Simulation summary

When boundary diffusion of H in hcp Ti along the (10-11)[1-210] symmetric tilt boundary is calculated with DFT-PBEsol (remark: the same calculation in r2SCAN missed its lab check), the segregation energy relative to the most stable site in bulk Ti (negative = favourable) is -0.09 eV.